HSEsol run on Ti₂TaAlC₂ in #164, Cd substituting for Al, doped with 12.5% cadmium finished: electronic density of states near the Fermi level (within about 0.4 eV) = 0.269 states/eV per atom